B3LYP-D4/C-PCM with 12 explicit outer waters gives [MoO2(C3H2O4)(C3H3O4)(H2O)]- (solvent: water) (octahedral, singlet, ligand bound by 3 carboxyl O, protonated at carboxyl O; ligand, in any protonation state: malonate) an average Mo–O(carboxyl) bond length of 2.030 Å, a Mo–oxo bond length (avg.) of 1.707 Å, a mean molybdenum–oxygen distance for inner-sphere water ligands of 2.310 Å, a number of hydrogen bonds donated to outer-sphere water molecules of 1 and a no. of H-bonds accepted from outer H₂O of 7.